Ba2O(SO4) (P21/c) / DFT-r2SCAN / enthalpy of formation -2.51 eV/atom